compound & space group & case & method & remark & result \\
\hline
MeOH adsorbed on fluorinated bixbyite Y2O3(111), with 9.3 F per nm² & - & coverage 0.52 per nm², intact & ωB97M-V//r2SCAN+rVV10 & not checked against measurements; one of several forms of this termination & adsorption energy (negative if bound) -0.94 eV \\
Al(CH3)3 adsorbed on Mo(321) precovered with 10.8 F per nm² & - & 1.11 nm² cell & RPBE//rev-vdW-DF2 & the same calculation in rev-vdW-DF2 missed its lab check on clean surfaces; a pose with a barely broken bond is lower; an adsorbed state may be short-lived; it may split as it lands; it binds differently on the clean surface & change in adsorption energy from the clean surface (positive if weaker) 1.57 eV \\
gas-phase protonolysis RuOF$_4$ + HN(CH$_3$)$_2$ → RuO(N(CH$_3$)$_2$)F$_3$ + HF & - & - & ωB97M-V//ωB97X-D3(BJ) & this method missed its lab check on transition metals' reaction enthalpies & reaction enthalpy at 298 K -101.6 kJ/mol; Gibbs energy of reaction at 100 °C and 1 bar -95.1 kJ/mol; Gibbs energy of reaction at 200 °C and 1 bar -93.1 kJ/mol; Gibbs energy of reaction at 300 °C and 1 bar -91.2 kJ/mol; Gibbs energy of reaction at 400 °C and 1 bar -89.4 kJ/mol \\
cubic zirconium nitride(1 1 1) surface & Fm$\bar{3}$m & 15.9 Å slab, with a stepped cut in a cell of 6.49 × 6.49 Å at 60°, on one of the slab's two faces, for the N atom 1.08 Å below the outermost atom & r2SCAN & r2SCAN probably overstates the clean faces' magnetism & Bader charge -1.74 e; shortest N-Zr distance 2.03 Å; atomic magnetic moment 0.01 μB \\
interstitially incorporated W in amorphous Ta$_3$N$_5$ & - & Fermi level at mid-gap & r2SCAN & not checked against measurements; a learned potential made the glass & most stable charge state 6 e \\
ligand substitution reaction [Ir(H$_2$O)$_6$]³⁺ + C$_3$H$_4$N$_2$ → [Ir(C$_3$H$_4$N$_2$)(H$_2$O)$_5$]³⁺ + H$_2$O in water & - & ligand, in any protonation state: pyrazole & r2SCAN-D4/SMD//B3LYP-D4 with no outer waters & the same calculation in ωB97M-V/SMD missed its lab check; the method's mean absolute error on like measurements is 10.1 log units & log10 of the binding constant at 25 °C 12.8 \\
gallium phosphide & - & Mg-O pair (Mg$_{\mathrm{Ga}}$–O$_{\mathrm{P}}$), charge -1, spin 1/2, about Cs symmetry, nucleus: P with 4 Ga at 2.35 to 2.37 Å, 2.36 Å from the atom with the most spin, mean of 2 alike & r2SCAN on HSE06 geometries & - & net spin on the atom (in its Voronoi cell) 0.066 electrons \\
W substituting for Al at the Σ5 (210)[001] symmetric tilt grain boundary in CsCl-type RuAl & - & 2.51 solute atoms per nm² & r2SCAN + Landauer transport & this method missed its lab check on pure metals' clean boundaries; the solute hardly binds there; the solute's site lies off the boundary plane; may not be converged & specific resistance added to the clean boundary's 0.53 fΩ m²; specific resistance 2.33 fΩ m²; mean electron reflection probability 75.7 %; Landauer conductance per area 0.3245 ×10¹⁵ S/m² \\
hydroxylated α-Al$_2$O$_3$(0001) surface with 15.3 nm⁻² of bridging OH & - & reaction O-SiH2(NHtBu)* + H2O → O-SiH2(OH)* + tBuNH2 (co-reactant's ligand exchange; following O-H* + SiH2(NHtBu)2 → O-SiH2(NHtBu)* + tBuNH2; the grafted Si is bonded to one O of the surface), 1.37 nm² cell & HSE06-D3(BJ)//r2SCAN+rVV10 & not checked against measurements & adsorption energy before reaction (negative if bound) -0.61 eV; reaction energy (from the separated reactants to the separated products) -0.18 eV; reaction energy (from the separated reactants to the separated products, at the best site found) -0.32 eV; reaction energy (from the separated reactants to the adsorbed products, before desorption) -0.89 eV; desorption energy of the gaseous product 0.70 eV \\
aqueous oxidation of the Si-Si bond of SiF3-SiH2CH3 (a cluster model of carbon-doped silicon) by H2O2 & - & 3 further explicit waters, etchant at 1 mol/L, multistep oxidation & PBE0-D3(BJ)/SMD//B3LYP-D4 & this method missed its lab check & Gibbs energy barrier at 25 °C (largest rise from the reactants or any minimum reached first) 57.5 kJ/mol; log10 of the Eyring rate per bond in s⁻¹ (25 °C, 1 mol/L of etchant) 2.7 \\
interstitially incorporated H close to where an amorphous Al$_2$O$_3$ film meets bixbyite-phase In$_2$O$_3$(001) & - & 2.3 Å into the bixbyite In2O3 from interface 1, bonded to 1 O at charge +1, bonded to 2 In at charge -1 & HSE06 & one site in one model & net spin moment (charge state +1) 0.00 μB; length of the H atom's shortest bond, to O (charge state +1) 0.977 Å; intrinsic atomic orbital (IAO) charge of the H atom (charge state +1) 0.37 e \\
short-circuited TaN(111)/Hf$_{0.5}$Zr$_{0.5}$O$_2$(001)/TaN(111) capacitor with a polar Pca2_1 film and Ta-terminated electrodes & - & 8 cation planes thick, ordered alloy, rock-salt TaN strained to fit the film, abrupt single-domain model, polarization counted from cubic fluorite, with 1/2 O added and 1/2 H added for each outermost cation at its top interface, polarized away from the top interface, planes counted from the interface that the polarization points away from & r2SCAN+rVV10 & not checked against measurements; an electrode reconstructed & mean cation Bader charge in cation plane 1 2.58 e; mean cation Bader charge in cation plane 2 2.66 e; mean cation Bader charge in cation plane 3 2.67 e; mean cation Bader charge in cation plane 4 2.67 e; mean cation Bader charge in cation plane 5 2.67 e; mean cation Bader charge in cation plane 6 2.67 e \\